Calculated properties

PBEsol predicts that MoSSe [P-3m1] (P-3m1 order with 25% unlike pairs) (remark: doubtful: it includes the strain energy of another functional's geometry) has an energy relative to the P-6m2 ordering with 30% unlike pairs of -4.068 meV/atom.
PET-OMat-S (machine-learned potential) predicts that Ga2TeSe [P-3m1] (remark: doubtful: it includes the strain energy of another functional's geometry) has an energy relative to the P-6m2 ordering with 30% unlike pairs of 1.414 meV/atom.
LDA gives NbSTe [P3m1] (P3m1 order with 20% unlike pairs) (remark: doubtful: it includes the strain energy of another functional's geometry) an energy relative to the P-6m2 ordering with 30% unlike pairs of -8.106 meV/atom.